1. Li2Ga2AlSn (Cm, no. 8): PBEsol average distance d_avg from Sn to the 7 nearest atoms 2.817 Å